At the r2SCAN+rVV10 level, the (0001) surface plane of Mg3In2Se6 (#166) shows an ionisation energy of 5.5 eV.

According to DFT-r2SCAN, the (230) surface of Ca2InSbN4 (Pmn21) has an ionisation energy of 4.0 eV.

At the DFT-r2SCAN level, the (110) surface plane of Rb4ZrTe4 (#137) shows an ionisation energy of 4.2 eV.

According to r2SCAN+rVV10, the (11-1) surface plane of Al2Si2O7 (#15) has an ionisation energy of 8.3 eV.

At the DFT-r2SCAN level, the (101) surface plane of Sr-hardystonite (strontium zinc silicate) shows an ionisation energy of 5.6 eV.

According to DFT-r2SCAN, the (102) surface plane of AgZn2AlS4 (#121) has an ionisation energy of 6.1 eV.

At the r2SCAN+rVV10 level, the (11-20) surface plane of ZnGaAsS (#160) shows an ionisation energy of 5.5 eV.

At the DFT-r2SCAN level, the (010) surface plane of AgMoO2(AsO4) (#19) shows an ionisation energy of 7.2 eV.

According to r2SCAN+rVV10, the (001) surface plane of Al2SiTe (#12) has an ionisation energy of 4.5 eV.

According to DFT-r2SCAN, the (10-11) surface of TiNb3O6 (R-3) has an ionisation energy of 4.6 eV.

According to r2SCAN+rVV10, the (11-20) surface plane of MgHgSeS (#156) has an ionisation energy of 5.7 eV.

According to DFT-r2SCAN, the (001) surface plane of ScAs5O14 (#62) has an ionisation energy of 8.5 eV.

According to DFT-r2SCAN, the (011) surface plane of beta-pentalithium aluminate has an ionisation energy of 5.0 eV.

At the DFT-r2SCAN level, the (001) surface plane of CuIn2AsTe2 (#119) shows an ionisation energy of 4.9 eV.

At the DFT-r2SCAN level, the (101) surface plane of CsIn3O5 (#62) shows an ionisation energy of 4.3 eV.

At the DFT-r2SCAN level, the (010) surface plane of Mg4TeSe3 (#31) shows an ionisation energy of 6.1 eV.

According to r2SCAN+U, the (110) surface of alpha-NiMoO4 (C2/m) has an ionisation energy of 6.6 eV.

At the r2SCAN+rVV10 level, the (010) surface of Cd2ZnSe3 (Cc) shows an ionisation energy of 6.0 eV.

At the DFT-r2SCAN level, the (10-14) surface plane of KLaSe2 (#166) shows an ionisation energy of 4.9 eV.

At the DFT-r2SCAN level, the (102) surface of Mg2HgZnS4 (I-42m) shows an ionisation energy of 6.5 eV.

At the r2SCAN+rVV10 level, the (001) surface plane of GeSbSe (#52) shows an ionisation energy of 5.6 eV.

At the r2SCAN+rVV10 level, the (001) surface plane of As2S3O12 (#14) shows an ionisation energy of 8.8 eV.

At the r2SCAN+rVV10 level, the (110) surface plane of Hg4SeS3 (#31) shows an ionisation energy of 5.7 eV.

According to DFT-r2SCAN, the (110) surface plane of strontium pyrotantalate (#12) has an ionisation energy of 6.3 eV.